Simulation summary

[hybrid DFT (HSE06)] In5P2Sb3 (Immm) (remark: doubtful: it includes the strain energy of another functional's geometry): formation energy = 0.02 eV/atom
[DFT (r2SCAN)] Cu7Al3 (C2/m): shortest distance between two atoms = 2.506 Å
[DFT (r2SCAN)] Au2SnSb(11-20) slab (R-3m), 14.2 Å thick layer: work function = 4.62 eV
[rev-vdW-DF2] Pb2CdS3 (Imm2), (100) surface, 8.4 Å film: computed band gap = 1.17 eV
[DFT (LDA)] D019 MoIr3 (remark: doubtful: it includes the strain energy of another functional's geometry): formation energy = -0.36 eV/atom
[OFR2] ZrRhGe (Pnma), (010) surface, 8.0 Å film: density of states within about 0.2 eV of the Fermi level = 0.640 states/eV per atom
[MVS] geikielite (MgTiO3), As at the Ti position (As_Ti), sublattice concentration 1/8: net spin moment of the cell = 1.001 μB, largest spin moment on one atom = 0.282 μB
[optB88-vdW] TiPt3Se8 (P-3m1), neutral Se monovacancy (V_Se) (site 3 of 4), relative to the pure elements, supercell of 36 atoms (remark: doubtful: it includes the strain energy of another functional's geometry): formation energy = 2.52 eV
[SevenNet-l3i5 (machine-learned potential)] Pb4Cd3Te2SSe4 (Cm): highest zone-centre vibration of the computed cell = 206.6 cm⁻¹
[DFT (LDA)] Hf2CrSi2 (P4/mbm), W at the Cr position (W_Cr), sublattice concentration 1/6 (remark: doubtful: it includes the strain energy of another functional's geometry): substitution energy = -0.40 eV
[DFT (r2SCAN)] Li2O (Fm-3m), Ir substituting for Li, 1 in 32 (remark: doubtful: the run may have ended in a false, metastable or unconverged electronic or spin state): computed gap between filled and empty levels = 0.000 eV
[hybrid DFT (HSE06)] Ti3Se (Cmcm), (010) surface, 14.1 Å film: density of states within about 0.2 eV of the Fermi level = 0.594 states/eV per atom